Computed values

Crystal & Space group & System & Method & ρ [g/cm^3] & ⟨d$_{NN}$⟩ [angstrom] & Unit-cell parameter a [angstrom] & Length of lattice vector c [angstrom] & Mean Se–neighbor distance (2 nearest neighbors) [angstrom] & Mean S–neighbor distance (2 nearest neighbors) [angstrom] \\
\hline
ZrSnSe$_{2}$S$_{2}$ & P$\bar{4}$ & periodic 2/2 multilayer & DFT (PBEsol) & 4.091 & 2.466 & 5.733 & 10.67 & 2.545 & 2.411 \\